When neutral Ge_Se (site 2 of 3) in La3CuGeSe7 [P63] (supercell size: 24 atoms, reference: pure elements) is calculated with PBE, the defect formation energy is 3.7 eV.
We ran PBE on neutral V_W in TiWSi4 [F222] (supercell size: 36 atoms, reference: pure elements) and found that its defect formation energy is 2.5 eV.
We ran PBE on a neutral Se-on-S antisite (site 4 of 7) in HfSn3S7Se [P3m1] (36-atom cell, from the pure elements) (remark: doubtful: it includes the strain energy of another functional's geometry) and found that its defect formation energy is 0.1 eV.
When neutral Ti_Hf in HfTi2N2O [I4mm] (supercell size: 30 atoms, reference: pure elements) is calculated with optB88-vdW (remark: doubtful: it includes the strain energy of another functional's geometry), the defect formation energy is -0.3 eV.